With GGA-PBEsol, we obtain for BaAgIn$_{6}$ (P4/mmm) a N(E) within ~0.4 eV of E$_{F}$ of 0.331 states/eV per atom.

Calculations on Hf3ZrPt4Al2Bi2 (C2) with r²SCAN yield an effective mass of electrons of 0.65 m₀.